DFT results

- individual Cr adatom at the Ru(0001) B-step with triangular microfacets: transition-state theory on RPBE with PBEsol's prefactor (remark: the same calculation in r2SCAN+rVV10 missed its lab check on barriers; functionals disagree on its spin) Γ$_{hop}$ per path for step descent at 25 °C 94000 s⁻¹, Γ$_{hop}$ per path for step descent at 100 °C 3.8e+06 s⁻¹, Γ$_{hop}$ per path for step descent at 250 °C 2.7e+08 s⁻¹, Γ$_{hop}$ per path for step descent at 400 °C 2.8e+09 s⁻¹
- Ge diffusion along the Σ11 (113)[1-10] symmetric tilt grain boundary in fcc Rh: r2SCAN meta-GGA (remark: this method missed its lab check) Q ∥ [1$\bar{1}$0] (incl. any defect formation) 2.40 eV, Q ∥ [33$\bar{2}$] (incl. any defect formation) 2.89 eV, minimum activation energy over directions, referenced to bulk diffusion -0.68 eV, activation energy in the easiest direction minus the bulk value, plus the segregation energy -0.98 eV
- alpha-quartz silicon(IV) oxide, nearest-neighbor Ge$_{Si}$–Vac$_{O}$ pair, net spin 1 μB at charge -1 and 0 μB at charge -2: HISS (remark: the same atoms are lower as another defect; such values missed their lab check) PL FWHM (0 K, hole capture, initial charge -2) 0.60 eV
- fourth transition state in the aqueous cleavage of the Si-Si bond of Si(SiH3)F2-SiH3 (a cluster model of silicon) by HF2⁻, 6 further explicit waters, etchant at 1 mol/L, associative path; at this point: 2 H transfers: B3LYP-D4/C-PCM silicon–silicon separation along the bond to the leaving group 4.371 Å, imag. freq. (abs. value) 670 cm-1
- Al2O3 on GaN(0001), O atom (bonded to 1 H at 0.98 Å, 2 Al at 1.97 to 2.08 Å and 1 Ga at 1.98 Å; bonded to the added H; 0.8 Å into the amorphous Al2O3 from the interface at the Ga face (0001) of GaN) at an O vacancy with added 2 H (charge +2; 0.9 Å into the amorphous Al2O3 from the interface at the Ga face (0001) of GaN) in a stack: PBEsol ΔSCF on HSE06 geometries (remark: atoms' shifts narrowly missed their lab check; one small model of the interface; the glass has partly ordered) O 1s chemical shift relative to the same atom in the absence of the defect 3.17 eV, initial-state O 1s binding energy shift relative to the same atom in the defect-free structure 2.91 eV, core-hole screening contribution to the O 1s shift with respect to the same atom in the absence of the defect 0.26 eV
- tetragonal perovskite lead(II) titanate, Se$_{O}$ defect, on the 1b site with 1 Ti neighbours at a mean 1.76 Å: r2SCAN with HSE06 band edges (remark: the host's gap is unsure) charge-state transition level (+1/0) referenced to the VBM 0.70 eV, charge-state transition level (+1/0) under the CBM 2.36 eV
- a-In–Ga–Zn–O with cation ratio In:Ga:Zn = 3:2:1, In atom (neighbours O at 2.05, 2.16, 2.19, 2.21, 2.36 and 2.60 Å; nearest metal Zn at 3.18 Å; 4.51 Å from the defect) at an O vacancy with one H 3.1 Å away (charge 0; as H on metal; the missing O was bonded to 2 In and 2 Ga; the metals nearest to the vacant site are Zn at 2.2 Å, In at 2.2 Å, In at 2.3 Å, In at 2.5 Å and Ga at 3.6 Å): HSE06 on r2SCAN geometries (remark: not checked against measurements; a learned potential made the glass; it may ionize in a larger cell; this method's Ga and In couplings were 30 to 70% too small in two measured radicals; the isotropic part lacks core polarization; this form is never the stable one in HSE06) a$_{iso}$(¹¹⁵In) 321 MHz, A$_{min}$(¹¹⁵In) (hyperfine principal value of smallest magnitude) 318 MHz, intermediate-magnitude principal value of the ¹¹⁵In hyperfine tensor 318 MHz, A$_{max}$(¹¹⁵In) (hyperfine principal value of largest magnitude) 326 MHz
- (100) silicon with a 2×1 dimer reconstruction and every dimer atom singly H-terminated, etch step (*Si)2(*SiH)Si• + CH2F2(g) → (*Si)2(*SiH)SiF + CH2F(g) (the dangling bond taking F from CH2F2), 1.18 nm² cell: transition-state theory on HSE06-D3(BJ)//r2SCAN+rVV10 (remark: this method missed its lab check on barriers; semilocal DFT tends to lower or remove radicals' barriers) log10(r/s⁻¹) for barrier crossing per vacant site from the gas at 1 Torr and 25 °C -15.1, log10(r/s⁻¹) for barrier crossing per vacant site from the gas at 1 Torr and 250 °C -7.4, log10(r/s⁻¹) for barrier crossing per vacant site from the gas at 1 Torr and 600 °C -3.0, log10(k/s⁻¹) for barrier crossing from the adsorbed state at 25 °C -7.3, log10(k/s⁻¹) for barrier crossing from the adsorbed state at 250 °C 1.2